Computed values

Task: estimate the HSE06 result for Cs3La2LuS6 (C2/m) (remark: doubtful: it includes the strain energy of another functional's geometry).
Answer: mixing enthalpy with respect to R-3m CsLuS2 and R-3m CsLaS2 10.47 meV/atom